DFT results

When CsMnI3 in P63/mmc is calculated with r2SCAN+U+rVV10, the highest phonon frequency is 183 cm-1, the mean phonon frequency is 75 cm-1, the Debye temperature of the mean phonon frequency is 144 K, the widest phonon gap is 0 cm-1, the zero point energy is 14.0 meV/atom and the isochoric specific heat at 298 K is 0.216 J/(g K).
When Pd1 Sr1 Zn1 in Pnma, orthorhombic is calculated with r2SCAN, the highest phonon frequency is 167 cm-1, the mean phonon frequency is 106 cm-1, the Debye temperature of the mean phonon frequency is 203 K, the widest phonon gap is 0 cm-1, the zero point energy is 19.7 meV/atom and the isochoric specific heat at 298 K is 0.282 J/(g K).
We ran r2SCAN on P1 Pr1 S1 in Pnma, orthorhombic and found that its highest phonon frequency is 436 cm-1, its mean phonon frequency is 207 cm-1, its Debye temperature of the mean phonon frequency is 397 K, its widest phonon gap is 53 cm-1, its zero point energy is 38.5 meV/atom and its isochoric specific heat at 298 K is 0.333 J/(g K).
We ran r2SCAN on Rh2 S3 in Pbcn, orthorhombic and found that its highest phonon frequency is 434 cm-1, its mean phonon frequency is 275 cm-1, its Debye temperature of the mean phonon frequency is 527 K, its widest phonon gap is 56 cm-1, its zero point energy is 51.1 meV/atom and its isochoric specific heat at 298 K is 0.353 J/(g K).
When Li1 O5 S2 Ti2 Y2 in Immm, orthorhombic is calculated with r2SCAN (remark: may be too low, without LO-TO splitting), the highest phonon frequency is 659 cm-1.
We ran r2SCAN on Mg2NbN3 in C2/c and found that its highest phonon frequency is 845 cm-1, its highest longitudinal phonon frequency at gamma is 845 cm-1, its mean phonon frequency is 411 cm-1, its Debye temperature of the mean phonon frequency is 789 K, its widest phonon gap is 0 cm-1 and its zero point energy is 76.5 meV/atom.
When Cu1 F7 K1 Zr1 in Cmcm, orthorhombic is calculated with r2SCAN, the highest phonon frequency is 644 cm-1, the highest longitudinal phonon frequency at gamma is 644 cm-1, the mean phonon frequency is 264 cm-1, the Debye temperature of the mean phonon frequency is 507 K, the widest phonon gap is 18 cm-1 and the zero point energy is 49.1 meV/atom.
When Br3 Pr1 in P6₃/m, hexagonal is calculated with r2SCAN+rVV10, the highest phonon frequency is 190 cm-1, the highest longitudinal phonon frequency at gamma is 190 cm-1, the mean phonon frequency is 113 cm-1, the Debye temperature of the mean phonon frequency is 216 K, the widest phonon gap is 0 cm-1 and the zero point energy is 21.0 meV/atom.
We ran r2SCAN on La2 Mo3 O12 in C2/c, monoclinic and found that its highest phonon frequency is 952 cm-1, its highest longitudinal phonon frequency at gamma is 952 cm-1, its mean phonon frequency is 367 cm-1, its Debye temperature of the mean phonon frequency is 703 K, its widest phonon gap is 291 cm-1 and its zero point energy is 68.2 meV/atom.
When Cu1 In1 La1 in P6̄2m, hexagonal is calculated with r2SCAN, the highest phonon frequency is 175 cm-1, the mean phonon frequency is 103 cm-1, the Debye temperature of the mean phonon frequency is 197 K, the widest phonon gap is 17 cm-1, the zero point energy is 19.1 meV/atom and the isochoric specific heat at 298 K is 0.231 J/(g K).
When Ta4CoP in P4/mcc is calculated with r2SCAN, the highest phonon frequency is 367 cm-1, the mean phonon frequency is 182 cm-1, the Debye temperature of the mean phonon frequency is 348 K, the widest phonon gap is 0 cm-1, the zero point energy is 33.8 meV/atom and the isochoric specific heat at 298 K is 0.171 J/(g K).
We ran r2SCAN on Ba4 O12 Ru3 Zr1 in R3̄m, rhombohedral and found that its highest phonon frequency is 802 cm-1, its mean phonon frequency is 302 cm-1, its Debye temperature of the mean phonon frequency is 579 K, its widest phonon gap is 92 cm-1, its zero point energy is 56.1 meV/atom and its isochoric specific heat at 298 K is 0.358 J/(g K).
When Ca1 La2 Te4 in P2/m, monoclinic is calculated with r2SCAN+rVV10, the highest phonon frequency is 202 cm-1, the highest longitudinal phonon frequency at gamma is 202 cm-1, the mean phonon frequency is 103 cm-1, the Debye temperature of the mean phonon frequency is 197 K, the widest phonon gap is 0 cm-1 and the zero point energy is 19.1 meV/atom.
We ran r2SCAN on Bi1 O6 Rh1 Sr2 in C2/m, monoclinic (remark: has imaginary modes; may be too low, without LO-TO splitting) and found that its highest phonon frequency is 591 cm-1.
We ran r2SCAN+rVV10 on O3 Si1 Sn1 in R3̄, rhombohedral and found that its highest phonon frequency is 929 cm-1, its highest longitudinal phonon frequency at gamma is 929 cm-1, its mean phonon frequency is 456 cm-1, its Debye temperature of the mean phonon frequency is 874 K, its widest phonon gap is 6 cm-1 and its zero point energy is 84.7 meV/atom.
When Na1 Nd1 S2 in R3̄m, rhombohedral is calculated with r2SCAN, the highest phonon frequency is 305 cm-1, the highest longitudinal phonon frequency at gamma is 305 cm-1, the mean phonon frequency is 170 cm-1, the Debye temperature of the mean phonon frequency is 325 K, the widest phonon gap is 0 cm-1 and the zero point energy is 31.5 meV/atom.